Calculated properties

## Cs2CaBr4 (space group I4/mmm), neutral Ca vacancy, Ca-rich
r2SCAN+rVV10 results
formation energy: 7.87 eV

## Sc-Ni compound ScNi (space group Pm3̄m)
DFT (r2SCAN) results
energy of the cheapest swap of two unlike atoms: 2.41 eV

## gallium aluminum phosphide (Ga₃AlP₄) (space group P4̄3m)
hybrid DFT (HSE06) results
computed least direct gap: 2.33 eV
density: 3.66 g/cm³
energy above competing phases: 4 meV/atom

## 8H-SiC, zinc substitutional on silicon (Zn_{Si})
the study of a defect in DD-RSH-CAM (with r2SCAN's lattice and size correction) results
defect's donor level by DD-RSH-CAM, below the conduction-band bottom: 2.55 eV
defect's acceptor level by DD-RSH-CAM, above the valence-band top: 1.09 eV
defect's deepest level by DD-RSH-CAM, from the nearer band edge: 1.24 eV

## Lu2Te5O13 (space group P-1)
r2SCAN+D4 results
density: 6.71 g/cm³
energy above competing phases: -2 meV/atom

## Ag₁₆Hg₈MnSn₇Se₃₂ (space group Cm)
r2SCAN+rVV10 results
formation energy: -0.26 eV/atom

## FeCo5 (space group P4/mmm)
DFT (r2SCAN) results
net magnetic moment: 2.06 μB/atom

## Th3Tl5 (space group Cmcm)
DFT (r2SCAN) results
computed band gap: 0.00 eV

## Cr3Si-type Nb₃Si, (221) slab
DFT (PBEsol) results
work function: 3.86 eV

## Ruddlesden–Popper Sr₄Ti₃O₁₀, sodium substitutional on strontium (Na_{Sr})
r2SCAN, against HSE06's band edges results
defect's donor level, below the conduction-band bottom: 2.78 eV
defect's deepest level, from the nearer band edge: 0.58 eV
defect's acceptor level, above the valence-band top: 0.58 eV

## Sr-Mg-Ga compound SrMg₃Ga (space group P2₁/m)
DFT (r2SCAN) results
net magnetic moment: 0.00 μB/atom

## hafnium selenide (Hf₂Se₃) (space group Cc)
DFT (r2SCAN) results
bulk modulus: 75 GPa

## La₄Au₄O₁₁(OH) (space group P1)
DFT (r2SCAN) results
formation energy: -1.98 eV/atom

## palladium silver telluride (Pd₆Ag₃Te) (space group P2₁/m), interstitial neon atom (Neᵢ)
DFT (r2SCAN) results
volume that one added Ne atom takes up: 23.6 Å³
change of the cell's net moment with one Ne atom added: 0.00 μB

## Ga₂SiSe (space group I4̄2d)
hybrid DFT (HSE06) results
computed least direct gap: 1.84 eV
computed band gap with spin-orbit coupling: 1.67 eV

## CaCu5-type LaNi₅
r2SCAN+rVV10 results
net magnetic moment: 0.29 μB/atom